First-principles data

r2SCAN meta-GGA run on wurtzite AlN (space group P63mc), Si on Al's site next to Y on Al's site, charge +1 (remark: such values missed their lab check) finished: N 1s binding energy shift relative to defect-free bulk in the initial-state approximation (single atom 1.2 Å from the defect centre) = 0.68 eV, N 1s binding energy shift relative to defect-free bulk in the initial-state approximation (single atom 2.3 Å from the defect centre) = 1.34 eV, N 1s binding energy shift relative to defect-free bulk in the initial-state approximation (single atom 2.4 Å from the defect centre) = 1.25 eV, nitrogen 1s initial-state core-level shift (CLS) in binding energy with respect to the pristine crystal, for the one atom with the lower value among 2 inequivalent types 2.7 Å from the center of the defect = -0.04 eV, N 1s BE shift vs. defect-free bulk in the initial-state approximation (single atom 2.7 Å from the defect centre, higher-valued of 2 environments at this distance) = 0.16 eV, N 1s binding energy shift relative to defect-free bulk in the initial-state approximation (single atom 3.2 Å from the defect centre) = 1.11 eV